First-principles data

Formula, Space group, System, Functional, Remark, Result, lab value
Zr2VSi2, P4/mbm, on the lattice of Nb2VSi2, r2SCAN, -, electron-phonon resistivity at 300 K 13 uOhm cm, -
PdIrHfSc, F4̄3m, -, MACE-MPA-0 (machine-learned potential), -, lowest Γ-point phonon frequency excluding acoustic modes (imaginary reported as negative) 75.22 cm-1, -
Al₂PdSe₄, P4̄2m, -, PET-OMAD-S (machine-learned potential), -, E_f -0.5 eV/atom, -
MgPb₂I₆, P3̄1m, -, r2SCAN+D3(BJ), -, atomic volume 41 Å^3/atom, -
WPtCu, I4mm, -, MACE-MPA-0 (machine-learned potential), -, B0 225 GPa, -
BeSe, P42/mnm, -, DD-RSH-CAM, -, calculated VBM–CBM gap 4.2 eV, BeSe (F-43m): band gap = 4.0 eV
Au₃AgLi₄S₄, C2/m, -, SevenNet-l3i5 (machine-learned potential), without LO-TO splitting, highest Γ-point phonon frequency 374 cm-1, -
CdLiPSe₄, I4̄, -, WC, -, atomic volume 26 Å^3/atom, -
ZnPd₂MgCa, I4̄m2, -, PET-MAD-S 1.6 (machine-learned potential), -, c44 26.00 GPa; isotropic Poisson ratio (VRH) 0.352; longitudinal wave velocity of the polycrystalline aggregate 4.175 km s⁻¹; shear sound speed (polycrystalline) 1.997 km s⁻¹; θD from elastic constants 248.3 K, -
CaIn2O4, Fd-3m, -, r2SCAN, -, calculated VBM–CBM gap 2.6 eV, "CaIn2O4 (Pnma): band gap = 3.2 eV (powder, approximate, RuO2-loaded photocatalyst)"
wurtzite CdS, P63mc, +4.5% biaxial strain in the (0001) plane, r2SCAN, -, total energy per atom referenced to zero strain 27.26 meV atom⁻¹; mean in-plane stress σ∥ (positive = tensile) 3.800 GPa, -
InAuTi, F4̄3m, -, PET-OMAD-S+D3(BJ) (machine-learned potential), without LO-TO splitting, highest Γ-point phonon frequency 214 cm-1, -
ReSnS₄, Cm, -, SCAN+rVV10, -, atomic volume 20 Å^3/atom, -
ZrHfB₄, P6/mmm, -, PBEsol, -, lowest Γ-point phonon frequency excluding acoustic modes (imaginary reported as negative) 186.6 cm-1; ab-plane electron-phonon resistivity at 300 K 4.478 uOhm cm; electron-phonon coupling strength λ 0.118; electronic mean free path at T = 300 K 49.28 nm, -
InCoRuSc, F4̄3m, -, HSE06, -, E_f -0.2 eV/atom, -
CaMgPd2O6, Amm2, -, mBEEF, -, conduction-band effective mass 1.48 m0, -
ZnGaTa₄C₂, P6̄m2, -, PBEsol, -, E_f -0.5 eV/atom, -
Ag2InBiCl6, R3, -, LDA, -, calculated VBM–CBM gap 2.3 eV, -
WRuCN, I4₁md, -, vdW-DF2, -, DOS within ~0.2 eV of EF 0.677 states/eV per atom, -
TaB₃, C2/m, -, PBEsol, without LO-TO splitting, highest Γ-point phonon frequency 945 cm-1, -
Cu₂AgFrSe₂, C2/m, -, r2SCAN, -, atomic volume 32 Å^3/atom, -
In₄NP₂As, R3m, at p = 2 GPa, GFN1-xTB (tight binding), -, atomic volume 24 Å^3/atom, -
In₈NP₇, P4̄m2, -, PBEsol, -, c44 43.68 GPa; isotropic Poisson ratio (VRH) 0.302; calculated Vickers hardness (empirical relation) 4.927 GPa; longitudinal wave velocity of the polycrystalline aggregate 4.800 km s⁻¹; shear sound speed (polycrystalline) 2.558 km s⁻¹; θD from elastic constants 295.3 K, -
Bi2STeF2, P3m1, -, LDA, -, conduction-band effective mass 0.41 m0, -
Al₂InNAs₂, Cm, -, r2SCAN, -, E_f -0.5 eV/atom, -
KGdO₂, R3̄m, -, PBEsol, -, E_f -2.5 eV/atom, -
Al₅N₂P₂As, Imm2, -, HISS, -, calculated min. direct gap 2.827 eV, -
Pd₂Ti, I4/mmm, -, AM05, -, DOS within ~0.2 eV of EF 0.708 states/eV per atom; avg. Fermi velocity vF 3.166 10⁵ m/s, -
InCu4Sn, F-43m, -, PBEsol, -, lowest Γ-point phonon frequency excluding acoustic modes (imaginary reported as negative) 56.46 cm-1, -
ScRbO₂, P6₃/mmc, under uniaxial strain of +2% in the [11̄00] direction, CAM-B3LYP, -, lowest Γ-point phonon frequency excluding acoustic modes (imaginary reported as negative) 67.57 cm-1, -
Zn₂RuZr₃, P4/mmm, -, PBEsol, -, lowest Γ-point phonon frequency excluding acoustic modes (imaginary reported as negative) 84.82 cm-1, -
AuPt₅, P6̄2m, -, HSE06, -, calculated VBM–CBM gap 0.0 eV, -